DFT results

SevenNet-0 (machine-learned potential) predicts that W2MoSi6 (Fmmm) has a bulk modulus of 215 GPa.

PET-OMat-S (machine-learned potential) gives Ag2InGaTe4 (I-4) a bulk modulus of 38 GPa.

PET-OMat-S (machine-learned potential) predicts that Hf2Ti2AuZn (Cm) has a bulk modulus of 114 GPa.

GFN1-xTB (tight binding) gives Ga2Al2PAs3 (Amm2) a bulk modulus of 63 GPa.

PBEsol gives MgSn2Br6 (P-31m) a bulk modulus of 33 GPa.

MACE-MPA-0 (machine-learned potential) gives NaLiGeTeO6 (R3) a bulk modulus of 51 GPa.

MACE-MPA-0 (machine-learned potential) gives VWN2 (Imm2) a bulk modulus of 335 GPa.

RPBE+D3 gives GeSSe (P3m1) a bulk modulus of 36 GPa.